Simulation summary

We ran r2SCAN on HSE06 geometries on the H_i–Li_Ga pair in β-Ga2O3 in C2/m (charge +1, spin 1, on the Ga site with 4 O at a mean 1.84 Å, about Cs symmetry, nucleus: Ga with 4 O at 1.82 to 1.85 Å, 3.25 Å from the atom with the most spin) and found that its e²qQ/h for ⁶⁹Ga is -18.2 MHz and its N↑ − N↓ in the atom's Voronoi cell is -0.004 electrons. We ran r²SCAN on a vacancy of Sb next to interstitial H in zinc-blende GaSb in F-43m (charge 0, Cs symmetry, local vibrational mode: the 2nd highest of 3, a bend or wag of H across its bond to Ga) and found that its harmonic frequency ω is 482 cm-1, its harmonic frequency calculated in the 64-atom host supercell with one k-point is 469 cm-1 and its harmonic wavenumber with deuterium substituted for the hydrogen atom of the defect is 345 cm-1. We ran PBEsol (partly with r2SCAN force constants) + T-matrix on a Hf_C center in 4H-SiC (4H crystal, +2 charged defect, Hf relaxes away from the C h-site, interstitial-like with an adjacent vacancy) (remark: not checked against measurements; the defect's scattering is probably a little low; a charged defect's resonance can depend on the cell's size; from a small supercell, whose images affect the defect strongly) and found that its lowest-lying phonon scattering resonance frequency, phase-shift derived, sharp or broad is 3.3 THz. We ran HSE06 on F on O's site next to N on O's site in α-Al2O3 in R-3c (charge +1, spin 1/2, about C1 symmetry, nucleus: Al with 4 O at 1.78 to 1.94 Å and 1 N at 1.88 Å, 1.88 Å from the atom with the most spin) (remark: the isotropic part lacks core polarization) and found that its isotropic hyperfine parameter a for ²⁷Al is -28.5 MHz and its ²⁷Al dipolar hyperfine coupling b (A_∥ = a_iso + 2b) is 1.38 MHz. We ran r2SCAN+rVV10 on polar orthorhombic (Pca21) Hf0.75Zr0.25O2 with Y on 12.5% of the cation sites and compensating vacancies on 3.12% of the O sites (stress-free, one quasi-random Hf21Zr7Y4O62 cell) (remark: not checked against measurements) and found that its one third of the trace of the optical dielectric tensor is 4.66. We ran PBEsol on HSE06 geometries on the Lu_Hf–C_O pair in monoclinic HfO2 in P2_1/c (charge state 0, total spin 1/2, O site with CN = 3 (avg. O–Hf 2.08 Å), point group ≈ C1) and found that its integrated spin density summed over all C sites is 0.66 electrons, its integrated spin density summed over all Hf sites is 0.09 electrons, its integrated spin density summed over all Lu sites is 0.00 electrons and its integrated spin density summed over all O sites is 0.24 electrons. We ran HSE06 on r2SCAN+rVV10 geometries on La-doped antipolar orthorhombic Pbca ZrO2 with 12.5% La on the cation sites and 3.12% charge-compensating O vacancies on the O sites (coherent with the (001) plane of the polar phase at 0% biaxial strain, in its own most stable orientation, one SQS supercell (Zr28La4O62)) (remark: not checked against measurements; the polar phase is strongly distorted) and found that its energy relative to the polar orthorhombic Pca2_1 film is 6.8 meV per formula unit. We ran r2SCAN ΔSCF on r2SCAN+rVV10 geometries on a C atom (in C6H18N3Zr; bonded to 3 H and N; one of 6 alike) of the adsorbed product of the step O-H* + Zr(NMe2)4 → O-Zr(NMe2)3* + HNMe2 on hydroxyl-covered anatase TiO2(001) with a terminal OH density of 4.7 × 10¹⁴ cm⁻² (at a coverage of 0.78/nm²) (remark: not checked against measurements; the real surface's full reconstruction is left out; the product may have lower forms) and found that its carbon 1s core-level binding-energy shift relative to gas-phase TDMAZ C bonded to 3 H and N, averaged over 8 atoms is -0.13 eV, its initial-state part of the C 1s shift (relative to C bonded to 3 H and N in gaseous Zr(NMe2)4, a mean over 8 such atoms) is 1.16 eV and its final-state (screening) part of the C 1s shift relative to C bonded to 3 H and N in gaseous Zr(NMe2)4, a mean over 8 such atoms is -1.29 eV. When the recoil ejection of GaCl from the surface of a-InGaZnO4, initially bare, after adding HCl at 6.0 nm⁻² (kick along the outward normal to the group GaCl as a whole with ligands that it shared with its neighbours, which has 4 Ga-O and 1 Cl-Zn bonds to the surface and whose Ga lies 3.52 Å below the highest atom, 1.16 nm² cell at 0 K) is calculated with r²SCAN (remark: a learned potential made the glass), the average Bader charge on the bonded Zn neighbours prior to recoil is 1.19 e. When the reaction (O)2SiHCl* + H2O → (O)2SiH(OH)* + HCl (co-reactant's ligand exchange; following O-H* + SiHCl3 → O-SiHCl2* + HCl and then O-H* + O-SiHCl2* → (O)2SiHCl* + HCl; the grafted Si is bonded to two O of the surface) on amorphous SiO2 with 4.1 OH per nm² (1.45 nm² cell) is calculated with rev-vdW-DF2//r2SCAN+rVV10 (remark: r2SCAN+rVV10 missed its lab check on barriers; one patch of a glass that a learned potential made; the saddle may be that of another motion), the activation energy from the adsorbed state is 0.80 eV, the TS energy relative to isolated reactants is 0.25 eV and the back-reaction barrier from the surface-bound products is 0.70 eV. When an ordered monolayer of the phosphonic acid C6H2F5O3P (R-PO(OH)2 → RPO3H* + ½ H2, R = pentafluorophenyl) on (111) face of bare platinum (areal density 4.28 nm⁻², 2-molecule supercell) is calculated with r2SCAN+rVV10 on rev-vdW-DF2 geometries (remark: this kind of calculation missed its lab check; such changes were mostly too negative), the WF shift vs. uncoated substrate is -0.44 eV. We ran LAK on r2SCAN geometries on a Ga atom (bonded to 4 O; 3.89 Å from the defect) at interstitial H (charge -1; as H on metal; nearest metals Zn at 1.7 Å, Zn at 1.8 Å, Zn at 1.9 Å, Zn at 2.6 Å and Zn at 3.3 Å) in amorphous Ga-Zn oxide (Ga:Zn = 1:2) (remark: such values missed their lab check; a learned potential made the glass; usually not the lowest form at this charge; the sign means little, as η is near 1) and found that its ⁷¹Ga NMR quadrupolar coupling parameter C_Q is 11.8 MHz. When Pd adatom on a free-standing 1H-MoSe2 monolayer with two neighbouring V_Se2 column vacancies, top and bottom Se missing in each is calculated with rev-vdW-DF2 on r2SCAN+rVV10 geometries (remark: the same calculation in r2SCAN+rVV10 missed its lab check), the lowest-energy-site energy with respect to an adatom on the pristine monolayer is -1.87 eV. We ran r2SCAN+rVV10 on initially bare Nb(110), after adsorbing 13.0 F per nm² (0.92 nm² cell) and found that its mean net atomic charge (Bader) of added F with 3 Nb neighbours is -0.75 e and its average F-Nb distance for added F with 3 bonded Nb neighbors is 2.226 Å. When Pd on Mo's site in amorphous Mo2C (mean over sites) is calculated with RPBE on r2SCAN geometries (remark: not checked against measurements; a learned potential made the glass; some hops end in hardly any well; sites were chosen for an easy hop of the host's atom), the jump barrier into an adjacent molybdenum vacancy is 0.42 eV and the vacancy-assisted diffusion activation energy measured from the Mo self-diffusion value (difference of migration barriers, less the binding to the vacancy) is -0.91 eV. We ran r2SCAN+rVV10 on the initially bare (100) surface of ZrN after replacing 1.2 N per nm² with 2 O each (0.84 nm² slab cell) and found that its work function is 2.81 eV and its work function change relative to the unmodified surface is 0.52 eV.